Computed values

Within HSE06 hybrid DFT, SnO<sub>2</sub> in Pbcn is found to have a calculated E<sub>g</sub>^dir of 3.11 eV. When SnO2 (rutile, P42/mnm) is measured, the band gap is 3.54 eV (298 K, direct).